When a Ga atom (bonded to 4 O; 2.84 Å from the defect) at an O vacancy (charge +2; the missing O was bonded to 1 In and 2 Ga; nearest metals Ga at 2.1 Å, Ga at 2.4 Å, Ga at 2.8 Å, In at 3.2 Å and Ga at 3.4 Å) in a-In-Ga-O (cation ratio In:Ga = 1:2) is calculated with r²SCAN (remark: such values missed their lab check; a learned potential made the glass; includes a lasting rearrangement of the glass), the gallium-71 quadrupolar coupling C_Q is 14.3 MHz and the asymmetry parameter η of the electric field gradient tensor is 0.78.
When a C atom (in C8H24N4Zr; bonded to 3 H and N; one of 8 alike) of reacted Zr(NMe2)4 (split into C4H12F2N2Zr (with F2 from the slab, with no bond to the surface) and 2 × C2H6N (on Si)) on Si(100)-(2×1), with one F on each dimer atom (coverage 0.85 per nm²) is calculated with PBEsol ΔSCF on r2SCAN+rVV10 geometries (remark: its lab check passed, but had no case like this; other products may be lower), the BE(C 1s) relative to E_vac of the surface prior to adsorption (single-line experimental calibration) is 290.94 eV.
We ran harmonic transition-state theory on RPBE//rev-vdW-DF2 on the reaction Si3H8* → SiH3SiHSiH3* + H* on Ni/Si-terminated NiSi(111) precovered with 1.9 dmap per nm² (1.54 nm² cell, dmap: 1-dimethylamino-2-propoxide) (remark: the layer has a lower arrangement that the search missed; any barrier to entering the layer is left out) and found that its log10(reaction probability per collision from the gas) at 300 °C, site blocking by the layer ignored is -12.0.
We ran rev-vdW-DF2//r2SCAN+rVV10 on the reaction GeH3* + H* → GeH2* + H2(g) (elimination from an adsorbed fragment; the group's H leaves with the other site's H) at the two atoms of one dimer (Ge-GeH3 and Ge-H) on otherwise H-terminated Si(001)-(2×1) (2.36 nm² slab cell) (remark: not checked against measurements; the path's product lies well above the lowest) and found that its reverse reaction barrier relative to the adsorbed product state is 0.04 eV.
When single Si atom on free-standing 1H-MoS2 (monolayer), two S vacancies, one per face, at the shortest possible distance (saddle-point configuration for penetration) is calculated with r2SCAN+rVV10 (remark: bonds of the sheet break open), the perpendicular distance to the sheet mid-plane is 0.02 Å, the Bader charge on Si is 0.52 e, the local moment of Si in the PAW sphere is 0.02 Bohr magnetons, the minimum Si(guest)–Mo(sheet) distance is 2.25 Å, the largest sheet-atom displacement is 0.61 Å and the substrate deformation energy is 3.84 eV.
We ran r2SCAN + harmonic transition-state theory on a Si dangling bond (backed by two Si and one Ge, a centre of the Pb family) near the interface of SiO2 on Si0.5Ge0.5(001) coherently strained to Si (0.9 Å into the Si0.5Ge0.5 from interface 1, total charge 0, reaction: Si• + HCl → Si-Cl + H) (remark: one path at one site in one model; a route with other bond changes is lower; the released atom ends up bonded, not free; the products have a lower arrangement; only H's modes are counted; no tunnelling; not checked against measurements) and found that its reverse-rate isotope ratio, H over D, at T = 125 °C is 3.2 and its reverse-rate isotope ratio, H over D, at T = 400 °C is 2.0.
We ran TASK on r2SCAN geometries on Pmc2₁ MgZnO2 with an Cl-for-O substitution level of 1.56% (6.6×10²⁰ cm⁻³) (ordered alloy, periodic array of neutral dopants, site beside 2 Mg and 2 Zn, at the undoped r2SCAN lattice, site symmetry m, no spin-orbit coupling) (remark: not checked against measurements; another form is close in energy, and other methods may prefer it) and found that its Fermi-surface band velocity as a fraction of the undoped band's, corrected for folding by the dopant superlattice is 0.99, its unfolded spectral weight at the Fermi wave vector kF is 98 %, its proportion of the band's wavefunction weight on Cl sites at E = EF is 0.8 % and its wavefunction weight of the undoped band on the replaced atom at kF is 1.0 %.
We ran rev-vdW-DF2 with HSE06 band edges on Er on Mg's site in rutile MgF2 in P42/mnm (with the pure elements as reservoirs) (remark: the guest's 4f shell is frozen; not checked against measurements) and found that its formation energy with the Fermi level at midgap is -1.30 eV and its ground-state defect charge for EF − EV = Eg/2 is 1 e.
We ran HSE06 on Ir on Zr's site in monoclinic ZrO2 in P21/c (charge 0, spin 1/2, about C1 symmetry, nucleus: Zr with 7 O at 2.05 to 2.26 Å, 3.2 Å from the atom with the most spin) (remark: not checked against measurements) and found that its ⁹¹Zr quadrupole coupling constant CQ is -19.7 MHz and its ηQ is 0.59.
When Cl_i diffusion in Ni3Si in No. 221 is calculated with PBEsol + harmonic transition-state theory on rescaled r2SCAN geometries and vibrations (remark: not checked against measurements; the small cell strains the interstitial, raising its energy; the small cell strains the saddle, raising its energy; most of the impurity would be trapped at vacancies, so a measured diffusivity would be lower; reaching this path from the most stable site may cost more), the log10 of the diffusion coefficient in m²/s at 100 °C is -9.0, the log10 of the diffusion coefficient in m²/s at 400 °C is -8.4, the log10 of the diffusion coefficient in m²/s at 800 °C is -8.1, the effective activation energy of diffusivity, −kB d(ln D)/d(1/T), at 400 °C is 0.11 eV and the common logarithm of the diffusion frequency factor D₀ in m²/s at 400 °C is -7.5.
We ran DD-PBE0 on HSE06 geometries on substitutional W on the Hf site in HfO2 in No. 29 (charge -2, spin 1, about C1 symmetry, nucleus: Hf with 7 O at 2.04 to 2.30 Å and 1 W at 2.88 Å, 2.88 Å from the atom with the most spin) (remark: this charge is never the stable one; the electron may be partly the host's own) and found that its Voronoi atomic spin population ρ is -0.040 electrons.
We ran PBEsol (partly with r2SCAN force constants) + T-matrix and Boltzmann transport on La on Al's site in zinc-blende AlP in F-43m (neutral, 1e20 defects/cm³) (remark: the same calculation in r2SCAN missed its lab check; from a small supercell, whose images affect the defect strongly) and found that its avg. phonon-defect relaxation rate 1/τ_def (f = 1 THz) is 250 ns⁻¹, its avg. phonon-defect relaxation rate 1/τ_def (f = 1.5 THz) is 37 ns⁻¹, its avg. phonon-defect relaxation rate 1/τ_def (f = 2 THz) is 31 ns⁻¹, its avg. phonon-defect relaxation rate 1/τ_def (f = 3 THz) is 100 ns⁻¹, its avg. phonon-defect relaxation rate 1/τ_def (f = 4 THz) is 81 ns⁻¹ and its avg. phonon-defect relaxation rate 1/τ_def (f = 6 THz) is 64 ns⁻¹.
We ran DD-PBE0 on HSE06 geometries on a defect pair of substitutional Mn on the Ga site and substitutional Be on the Ga site in GaN (charge +1, spin 1, about Cs symmetry, nucleus: Ga with 4 N at 1.93 to 2.03 Å, 3.22 Å from the atom with the most spin, mean of 2 alike) and found that its ⁶⁹Ga quadrupolar coupling constant CQ is 22.7 MHz and its Voronoi atomic spin population ρ is 0.007 electrons.
We ran r2SCAN+rVV10 on the band of the umbrella of CH3 bonded to N (6 modes per cell) at the reacting site after the step N-H* + Hf(NMe2)4 → N-Hf(NMe2)3* + HNMe2 on amorphous Si3N4 with 4.3 NH2 and 4.3 NH per nm² (1.2 nm² cell) (remark: such values missed their lab check in r2SCAN+rVV10; one small patch, and a learned potential made the glass; the product may have lower forms) and found that its lowest harmonic frequency in the band is 1413 cm⁻¹ and its upper end of the band's harmonic frequency range is 1447 cm⁻¹.
We ran PBEsol on HSE06 geometries on substitutional vanadium on the Hf site in HfSiO4 in No. 141 (charge -2, spin 3/2, about C2v symmetry, nucleus: Si with 4 O at 1.60 to 1.64 Å, 3.49 Å from the atom with the most spin, mean of 2 alike) (remark: the isotropic part lacks core polarization) and found that its isotropic ²⁹Si hyperfine parameter A_iso is -2.25 MHz and its anisotropic HF interaction constant b for ²⁹Si (defined by A∥ = a + 2b) is -0.33 MHz.
When the reaction Me-amd* → CH3NC(CH3)NCH2* + H* on Ru(10-15) precovered with 3.0 O per nm² (1.35 nm² cell, Me-amd: N,N'-dimethylacetamidinate) is calculated with optB88-vdW//rev-vdW-DF2 (remark: the same calculation in rev-vdW-DF2 missed its lab check on clean surfaces' barriers), the Ea from the adsorbed reactant is 0.67 eV, the transition-state energy relative to the separately adsorbed products is 0.59 eV and the change in transition-state energy from the clean surface, with both energies relative to the gas is 0.25 eV.
When vacancy-mediated Ag diffusion on the Ni sublattice in Ni (path: the lowest for long-range travel) is calculated with RPBE (remark: this method missed its lab check), the pressure derivative of the migration barrier, dE_m/dP is 1.9 Å^3, the dE_m/dε for in-plane biaxial strain, (111) plane (ε > 0 in tension, min. over orientations) is -41 meV/%, the biaxial strain sensitivity of the activation energy for migration, (111) plane, tension positive, signed maximum over orientations is -19 meV/%, the lower limit over orientations of the slope of hopping barrier versus tensile strain, uniaxial loading along [100] is -80 meV/% and the maximum strain derivative of the migration barrier over orientations, uniaxial stress along [100] (tensile strain positive) is 42 meV/%.
When the first saddle point on the reaction path for Ga–N bond rupture by HCl in water-solvated GaCl2(H2O)-NHGa(OH)2(H2O) (cluster model for GaN) (3 further explicit waters, etchant at 1 mol/L, its parts already together, a path on which the metal first binds the new group; at this point: Ga-Cl forms) is calculated with ωB97M-V/SMD//B3LYP-D4, the Ga-N Wiberg bond order (bond to the leaving group) is 0.55, the intrinsic atomic orbital partial charge on the central gallium atom is 0.98 e, the charge of the departing N atom in the intrinsic atomic orbital basis is -0.95 e and the Ga-Cl WBO (bond being formed) is 0.30.
We ran rev-vdW-DF2 on the band of the torsion of CH3 bonded to C (one mode per cell) at the reacting site after the step O-HfCl3* + tBuOH → O-HfCl2(OtBu)* + HCl (earlier: HfCl4 binds at O-H and loses Cl as HCl) on α-cristobalite SiO2(101) with a single-silanol density of 4.9 nm⁻² (lateral cell size 1.6 nm²) (remark: such values missed their lab check in r2SCAN+rVV10; the product may have lower forms) and found that its band position (harmonic approximation) is 277 cm⁻¹.
We ran HSE06 ΔSCF on a Ga atom (bonded to 3 N at 1.86 to 1.87 Å; 2.4 Å from the defect's centre; 6.0 Å into the Al0.25Ga0.75N from the interface at the N face (000-1) of GaN) at an N vacancy (charge +3; 6.1 Å into the Al0.25Ga0.75N from the interface at the Ga face (0001) of GaN) in a stack of pseudomorphic Al0.25Ga0.75N on GaN(0001) (remark: atoms' shifts narrowly missed their lab check; one small model of the interface; the alloy is an ordered stand-in) and found that its Ga 2p core-level shift relative to the same atom in the defect-free structure is 1.94 eV.
We ran r²SCAN on a substitutional chlorine impurity (Cl_O) in amorphous In-Ga-Zn-O of composition In:Ga:Zn = 1:4:1 (site: O, original first shell: 3 Ga at 1.85/1.90/2.13 Å + 1 Zn at 2.20 Å) (remark: a learned potential made the glass; not checked against measurements; one site in one model; in a larger cell the conduction band may take its electrons) and found that its transition level (+1/−1) below Ec is -0.40 eV.
We ran r²SCAN on an O atom (bonded to 4 In; 3.56 Å from the defect) at an O vacancy (charge +2; the missing O was bonded to 2 In and 2 Zn; nearest metals Zn at 2.1 Å, In at 2.3 Å, Zn at 2.5 Å, In at 3.0 Å and In at 3.6 Å) in a-In-Zn-O (cation ratio In:Zn = 1:1) (remark: not checked against measurements; a learned potential made the glass; includes a lasting rearrangement of the glass; without the cell's charged background, about 0.2 eV higher per unit of positive charge; with the core hole its sign may differ) and found that its initial-state O 1s core-level binding energy shift relative to the O average in the defect-free film is -0.21 eV and its initial-state O 1s core-level shift (CLS) from the same atom's binding energy in the pristine structure is -0.30 eV.
We ran r²SCAN on an In atom (bonded to 6 O; 2.70 Å from the defect) at interstitial H (charge +1; as a hydroxyl; nearest metals Ga at 2.4 Å, Zn at 2.6 Å, Zn at 2.7 Å, In at 2.7 Å and Ga at 3.0 Å) in amorphous multicomponent oxide with In, Ga and Zn cations in a mole ratio of 2:1:3 (remark: not checked against measurements; a learned potential made the glass; without the cell's charged background, about 0.2 eV higher per unit of positive charge; with the core hole its sign may differ) and found that its initial-state In 1s core-level binding energy shift relative to the In average in the defect-free film is 0.18 eV and its initial-state In 1s core-level shift (CLS) from the same atom's binding energy in the pristine structure is 0.22 eV.
When Li on Mg's site next to Na on Mg's site in MgO in Fm-3m (charge 0, spin 1, about C2v symmetry, nucleus: Mg with 6 O at 2.07 to 2.15 Å, 2.15 Å from the atom with the most spin, mean of 4 alike) is calculated with HSE06 (remark: HSE06, which gave the structure, may spread the hole too far; the isotropic part lacks core polarization), the ²⁵Mg principal hyperfine coupling constant of smallest magnitude is 0.92 MHz, the magnesium-25 hyperfine interaction along the principal axis of second-strongest coupling is 1.19 MHz and the largest-magnitude principal value of the ²⁵Mg hyperfine tensor is 1.27 MHz.
We ran r2SCAN-D4//rev-vdW-DF2 on solid Hf(C11H19O4)2(NMe2)2 (C11H19O4 has SMILES CC(C)(C)OC(=O)C=C([O-])OC(C)(C)C) (molecular crystal, space group P-1, Z = 4 in the primitive cell, hypothetical structure based on the Ti analogue) (remark: the same calculation in rev-vdW-DF2 missed its lab check on differences between like compounds) and found that its vibrationless sublimation energy Δ_subE at 0 K is 122.6 kJ mol⁻¹, its sublimation enthalpy at 298 K from the static energy with a −2RT correction is 117.7 kJ mol⁻¹ and its ΔE_disp (D4 part of the static sublimation energy) is 92.0 kJ mol⁻¹.
We ran HSE06 ΔSCF on r2SCAN+rVV10 geometries on a C atom (bonded to 3 H and C) of intact adsorbed acetic acid on bare non-crystalline Al2O3 (θ = 0.90 nm⁻²) (remark: one small patch, and a learned potential made the glass; at best metastable, as a reacted form is lower) and found that its BE(C 1s) relative to E_vac of the surface prior to adsorption (single-line experimental calibration) is 292.01 eV.
We ran HSE06 on In substituting for Hf near the a-HfO2/a-InGaZn4O7 interface (2.0 Å from interface 2 in a-HfO2, coordinated by 8 O) (remark: one site in one model) and found that its net spin magnetic moment in charge state +1 is 0.00 Bohr magnetons, its shortest interatomic distance from the In atom to a bonded neighbour, O, charge state +1 is 2.106 Å and its atomic charge of In in the intrinsic atomic orbital basis, charge state +1 is 1.12 e.
We ran HSE06 ΔSCF on r2SCAN geometries on an In atom (neighbours O at 2.06, 2.18 and 2.18 Å; H at 1.71 Å; nearest metal In at 3.39 Å; 1.71 Å from the defect) at interstitial H (charge -1; as H on metal; nearest metals In at 1.7 Å, In at 2.5 Å, In at 3.1 Å, In at 3.3 Å and In at 3.4 Å) in a-In-Zn-O (cation ratio In:Zn = 5:1) (remark: not checked against measurements; a learned potential made the glass; usually not the lowest form at this charge; includes a lasting rearrangement of the glass; without the cell's charged background, about 0.2 eV higher per unit of positive charge) and found that its core-electron binding energy shift ΔCEBE of In 3d from the In mean in the defect-free film is -0.07 eV.
We ran HSE06 on r2SCAN geometries on a Ga atom (bonded to 4 O at 1.81 to 1.90 Å) (the higher in coupling of 2 such) in a-Ga-Zn-O (cation ratio Ga:Zn = 2:1) (sample 4, generated by quenching, no defect introduced) (remark: such values missed their lab check; a learned potential made the glass) and found that its gallium-71 quadrupolar coupling C_Q is -12.9 MHz.
We ran r2SCAN+rVV10 on the reaction Ge-Se + H2O → Ge-OH + H-Se of one molecule with one Ge-Se bond in GeSe in non-crystalline form (one bond selected for low ETS, r = 2.52 Å, CN(attacked Ge) = 3 Se, CN(leaving Se) = 2 Ge, θ(Ge–Se–Ge) = 89°) (remark: this method missed its lab check on reaction energies; a learned potential made the glass; the attacked bond doesn't fully break) and found that its net reaction energy E_rxn (reference: molecule in vacuum and empty glass matrix, negative values favorable) is 0.27 eV.
When thermal ALD of Ir on Ir(111) using Ir(C2H4)2(acac) and Si2H6 (doses: 10 Pa for 2 s then 100 Pa for 10 s, with 5 s purges, acac: acetylacetonate) is calculated with a mean-field microkinetic model on RPBE//rev-vdW-DF2 (worse than guessing on published processes) (remark: this model missed its lab check; the model has no sink for the precursor's carbon, so any that stays limits growth; no growth of Ir, with solid Ir4Si5 favoured; that may be false, as this functional puts deposition too far uphill), the net Ir GPC at 400 °C is 0.00 atoms/nm².
When substitutional P on the S site in zinc-blende ZnS (charge 0, D2d but nearly Td symmetry, local vibrational mode: the only one, 2-fold degenerate, in a phonon gap) is calculated with r²SCAN (remark: its lab check passed, but had no case like this; a nearby empty level may soften the modes too much; the cell may be too small; may depend on the cell's size and k-points), the harmonic wavenumber ν̃ is 245 cm⁻¹.